Simulation summary

Si: silicon with 1 Cu and 1 Li added, in charge state +1, structure 55c2ae
functional: r²SCAN
energy relative to the starting structure: -1.24 eV

HfO2: monoclinic HfO2 with 4 O added, structure a3a176
functional: PBEsol
energy relative to the starting structure: -0.33 eV